Compound  Symmetry  Functional  Calculated band gap [eV]
La3BiO6  C2/m, no. 12  HSE06  4.06